First-principles data

β-Si3N4(0001) with 6.0 NH2 and 6.0 NH per nm², after adding 2.7 HCl per nm², one impact of a neutral 50 eV Ar atom, incident along the normal, on a line that passes 1.67 Å from Cl 1.9 Å above the top and 1.51 Å from H 0.5 Å above the top, slab at 0 K, depths below the host's highest atom, negative above it by r2SCAN molecular dynamics (remark: one trajectory, not a mean) → projectile depth at 0.8 fs -5.16 Å, projectile depth at 5 fs -4.51 Å, projectile depth at 9.2 fs -3.86 Å, projectile depth at 13.4 fs -3.22 Å, projectile depth at 17.7 fs -2.58 Å, projectile depth at 22.2 fs -1.96 Å
adsorbate-free monoclinic HfO2(-111), one impact of a neutral 25 eV Kr atom, incidence along the surface normal, impact parameter 0.80 Å with respect to O at 1.2 Å depth and 1.59 Å with respect to Hf at 1.2 Å depth, surface temperature 0 K, depth counted downward from the top host atom by r2SCAN molecular dynamics (remark: one trajectory, not a mean) → projectile depth at 48.9 fs 0.17 Å, projectile depth at 69.3 fs 0.59 Å, projectile depth at 138.4 fs -0.04 Å, projectile depth at 186.4 fs -1.12 Å, projectile depth at 234.4 fs -2.34 Å, projectile depth at 280.3 fs -3.53 Å